DFT results

We ran r²SCAN+rVV10 on a C atom (bonded to 3 H and Si; one of 3 alike) of intact adsorbed SiHMe3 on bare (0001) surface of α-Al2O3 (coverage 0.73 per nm²) (remark: at best metastable, as a reacted form is lower) and found that its C–H bond length is 1.09 Å, its C–Si bond length is 1.85 Å and its vertical offset Δz from the highest non-H atom of the pre-adsorption surface is 3.0 Å.
We ran r²SCAN+rVV10 on a C atom (bonded to H, O and C, and to Mo of the surface) of intact adsorbed benzaldehyde on Mo(110) (clean surface) (coverage 0.89 per nm²) and found that its C–H bond length is 1.11 Å, its C–O bond length is 1.36 Å, its C–C bond length is 1.45 Å, its C(adsorbate)-Mo(surface) bond distance is 2.35 Å and its vertical offset Δz from the highest non-H atom of the pre-adsorption surface is 2.0 Å.
We ran r²SCAN+rVV10 on a C atom (in CH3AlCl; bonded to 3 H and Al) of reacted AlMe2Cl (split into CH3AlCl (on Co and Si) and CH3 (on Si)) on bare CoSi2(111), ending in a Si-Co-Si trilayer (coverage 0.91 per nm²) (remark: other products may be lower) and found that its C–H bond length is 1.09 Å, its C–Al bond length is 1.94 Å and its vertical offset Δz from the highest non-H atom of the pre-adsorption surface is 3.4 Å.
When a C atom (in C6H15NSi; bonded to H, N and 2 C; one of 2 alike) of reacted SiH3(NiPr2) (split into C6H15NSi (on Al and Ru) and 2 × H (on Ru)) on clean RuAl(110) (coverage 1.00 per nm²) is calculated with r²SCAN+rVV10 (remark: other products may be lower), the C–H bond length is 1.10 Å, the C–N bond length is 1.50 Å, the d_min(C–C) is 1.52 Å, the C-C bond length (max) is 1.53 Å and the vertical offset Δz from the highest non-H atom of the pre-adsorption surface is 3.1 Å.
When a C atom (bonded to H and 2 C; one of 5 alike) of intact adsorbed PhSH on clean TiN(100) (coverage 0.86 per nm²) is calculated with r²SCAN+rVV10, the C–H bond length is 1.08 Å, the C–C bond length is 1.39 Å and the vertical offset Δz from the highest non-H atom of the pre-adsorption surface is 3.1 Å.
We ran r²SCAN+rVV10 on a C atom (in C2H7HfO3Zn; bonded to 2 H, C and Zn) of the adsorbed product of the step Hf-O-H* + ZnEt2 → Hf-O-ZnEt* + C2H6 (earlier: HfCl4 binds at O-H and loses Cl as HCl, then H2O replaces the grafted group's Cl with OH, releasing HCl (three times)) on α-cristobalite SiO2(101) slab with single (Q3) silanols at a coverage of 4.9 nm⁻² (coverage 0.61 per nm²) (remark: the product may have lower forms) and found that its C–H bond length is 1.09 Å, its C–C bond length is 1.53 Å, its C–Zn bond length is 1.92 Å and its vertical offset Δz from the highest non-H atom of the pre-adsorption surface is 2.4 Å.
When C incorporated on the O sublattice complexed with H at an interstitial site in monoclinic ZrO2 (space group P21/c) (charge +3, at a 3-fold site of O, C1 symmetry) is calculated with r2SCAN, the d(C–H) at the defect is 1.088 Å and the total spin magnetic moment is 0 Bohr magnetons.
When a C atom (bonded to H and 2 C, and to Ir of the surface; C-C 1.49 to 1.52 Å, C-surface Ir 2.19 Å) of intact adsorbed RuCp2 on Ir(111) (clean surface) (coverage 0.98 per nm²) is calculated with r²SCAN+rVV10 (remark: partly dissociated, with a bond stretched by over 18%; at best metastable, as a reacted form is lower), the C–H bond length is 1.12 Å and the vertical offset Δz from the highest non-H atom of the pre-adsorption surface is 2.0 Å.
We ran r²SCAN+rVV10 on a C atom (bonded to H and 2 C, and to Co of the surface; one of 3 alike) of intact adsorbed benzene on Co(0001) (clean surface) (coverage 1.19 per nm²) and found that its C–H bond length is 1.08 Å, its C–C bond length is 1.44 Å, its C(adsorbate)-Co(surface) bond distance is 2.01 Å and its vertical offset Δz from the highest non-H atom of the pre-adsorption surface is 2.1 Å.
We ran r²SCAN+rVV10 on a C atom (bonded to 2 H, N and C; one of 3 alike) of intact adsorbed NEt3 on Ru(0001) (clean surface) (coverage 0.99 per nm²) and found that its C–H bond length is 1.10 Å, its C–N bond length is 1.49 Å, its C–C bond length is 1.51 Å and its vertical offset Δz from the highest non-H atom of the pre-adsorption surface is 2.9 Å.
We ran r²SCAN+rVV10 on a C atom (in C4H12HfO4; bonded to 3 H and O; C-O 1.39 Å; one of 3 alike) of reacted Hf(OMe)4 (turned into C4H12FHfO4 (with F from the slab, on Si)) on β-Si3N4(0001) with 6.0 F and 6.0 NH per nm² (coverage 0.67 per nm²) (remark: other products may be lower) and found that its C–H bond length is 1.10 Å and its vertical offset Δz from the highest non-H atom of the pre-adsorption surface is 2.9 Å.
When a C atom (bonded to H, 2 C and Ru; C-C 1.43 Å, C-Ru 2.19 Å; one of 2 alike) of gaseous (2,4-dimethylpentadienyl)(ethylcyclopentadienyl)ruthenium (Ru(EtCp)(dmpd)) (isolated molecule) is calculated with r²SCAN+rVV10, the C–H bond length is 1.08 Å.
When a C atom (bonded to H and 2 C; one of 2 alike) of intact adsorbed MgCp2 on NiSi(010) (clean surface, Pnma indexing, b = shortest axis) (coverage 0.89 per nm²) is calculated with r²SCAN+rVV10 (remark: the thin slab distorts; the surface is metastable, as it has a lower form; partly dissociated, with a bond stretched by over 18%; at best metastable, as a reacted form is lower), the C–H bond length is 1.08 Å, the d_min(C–C) is 1.37 Å, the C-C bond length (max) is 1.44 Å and the vertical offset Δz from the highest non-H atom of the pre-adsorption surface is 3.2 Å.
When a C atom (bonded to 3 H and Sb; one of 3 alike) of gaseous trimethylantimony (SbMe3) (isolated molecule) is calculated with r²SCAN+rVV10, the C–H bond length is 1.09 Å and the C–Sb bond length is 2.16 Å.
When a C atom (bonded to 3 H and In; one of 3 alike) of gaseous trimethylindium (InMe3) (isolated molecule) is calculated with r²SCAN+rVV10, the C–H bond length is 1.09 Å and the C–In bond length is 2.17 Å.
When a C atom (bonded to 3 H and N; C-N 1.44 Å) of gaseous N,N'-dimethyl-2,4-pentanediimine (enamine) (Hnacnac) (isolated molecule) is calculated with r²SCAN+rVV10, the C–H bond length is 1.09 Å.
When a C atom (in C2H6N; bonded to 3 H and N; one of 2 alike) of the adsorbed product of the step Hf(NMe2)4 → Hf(NMe2)3* + NMe2* on bare Rh(111) (coverage 1.01 per nm²) is calculated with r²SCAN+rVV10 (remark: the product may have lower forms), the C–H bond length is 1.10 Å, the C–N bond length is 1.46 Å and the vertical offset Δz from the highest non-H atom of the pre-adsorption surface is 2.7 Å.
We ran RPBE on C on Ge's site next to interstitial H in diamond-cubic Ge (space group Fd-3m) (at the measured lattice, charge -1, C3v symmetry) and found that its C–H bond length at the defect (64-site supercell, single k-point) is 1.113 Å.
We ran r²SCAN+rVV10 on a C atom (in C3H9Si; bonded to 3 H and Si; one of 3 alike) of the adsorbed product of the step N-H* + SiMe3(NMe2) → N-SiMe3* + HNMe2 on AlN(10-10) with one NH2 on each surface Al atom and one H on each surface N atom (coverage 1.08 per nm²) (remark: the product may have lower forms) and found that its C–H bond length is 1.09 Å, its C–Si bond length is 1.89 Å and its vertical offset Δz from the highest non-H atom of the pre-adsorption surface is 2.0 Å.
When a C atom (bonded to H, 2 C and Hf; one of 8 alike) of intact adsorbed Hf(MeCp)2Me(OMe) on hydroxylated monoclinic HfO2(-111) surface (2.3 terminal OH/nm², 2.3 bridging OH/nm²) (coverage 0.76 per nm²) is calculated with r²SCAN+rVV10, the C–H bond length is 1.08 Å, the d_min(C–C) is 1.41 Å, the C-C bond length (max) is 1.42 Å, the C–Hf bond length is 2.51 Å and the vertical offset Δz from the highest non-H atom of the pre-adsorption surface is 4.0 Å.
When a C atom (in C6H15InN; bonded to 3 H and In) of reacted (3-dimethylaminopropyl)dimethylindium (split into C6H15InN (on O) and CH3 (on In)) on clean amorphous InGaZnO4 surface (coverage 0.86 per nm²) is calculated with r²SCAN+rVV10 (remark: one small patch, and a learned potential made the glass; other products may be lower), the C–H bond length is 1.09 Å, the C–In bond length is 2.15 Å and the vertical offset Δz from the highest non-H atom of the pre-adsorption surface is 0.9 Å.
We ran r²SCAN+rVV10 on a C atom (bonded to 3 H and Si; one of 9 alike) of gaseous tris(trimethylsilyl)antimony (Sb(SiMe3)3) (isolated molecule) and found that its C–H bond length is 1.09 Å and its C–Si bond length is 1.88 Å.
When a C atom (bonded to 2 H and 2 C) of gaseous ethylbenzene (PhEt) (isolated molecule) is calculated with r²SCAN+rVV10, the C–H bond length is 1.09 Å, the d_min(C–C) is 1.50 Å and the C-C bond length (max) is 1.53 Å.
When a C atom (bonded to 2 H, O and C) of intact adsorbed EtOH on W(110) (clean surface) (coverage 0.88 per nm²) is calculated with r²SCAN+rVV10, the C–H bond length is 1.09 Å, the C–O bond length is 1.46 Å, the C–C bond length is 1.51 Å and the vertical offset Δz from the highest non-H atom of the pre-adsorption surface is 3.4 Å.
We ran r²SCAN+rVV10 on a C atom (bonded to H, 2 C and Hf; one of 5 alike) of intact adsorbed HfCp(NMe2)3 on bare Si(100) in the p(2×2) buckled-dimer reconstruction (coverage 0.85 per nm²) (remark: partly dissociated, with a bond stretched by over 18%) and found that its C–H bond length is 1.08 Å, its C–C bond length is 1.41 Å, its C–Hf bond length is 2.57 Å and its vertical offset Δz from the highest non-H atom of the pre-adsorption surface is 4.2 Å.
We ran r²SCAN+rVV10 on a C atom (bonded to 3 H and C; C-C 1.50 Å) of intact adsorbed acetylacetone (enol) on bare (001) surface of C54-TiSi2 (coverage 0.64 per nm²) (remark: the thin slab distorts; the surface is metastable, as it has a lower form) and found that its C–H bond length is 1.09 Å and its vertical offset Δz from the highest non-H atom of the pre-adsorption surface is 4.1 Å.
When a C atom (bonded to 3 H and C; one of 6 alike) of gaseous tris(diethylamido)aluminium (Al(NEt2)3) (isolated molecule) is calculated with r²SCAN+rVV10, the C–H bond length is 1.09 Å and the C–C bond length is 1.53 Å.
When a C atom (in C8H8O2Ru; bonded to H, 2 C and Ru; one of 4 alike) of reacted tricarbonyl(1,3-cyclohexadiene)ruthenium (split into C8H8O2Ru (on Cu) and CO (on Cu)) on Cu(111) (clean surface) (coverage 1.14 per nm²) is calculated with r²SCAN+rVV10 (remark: other products may be lower), the C–H bond length is 1.09 Å, the d_min(C–C) is 1.42 Å, the C-C bond length (max) is 1.51 Å, the C–Ru bond length is 2.31 Å and the vertical offset Δz from the highest non-H atom of the pre-adsorption surface is 3.0 Å.